DFT results

Compound & Space group & Theory & Result \\
\hline
Ba2AgGa & #123 & r2SCAN & permittivity at 633 nm (ε1) -3.2; permittivity at 633 nm (ε2) 7.3 \\
SrMg2Sb2 & #164 & GW (G0W0@r²SCAN) & calculated least direct gap 2.67 eV; quasiparticle weight at valence top 0.78; quasiparticle weight at conduction bottom 0.79; calculated band gap with spin-orbit coupling 1.74 eV; calculated least direct gap with spin-orbit coupling 2.47 eV \\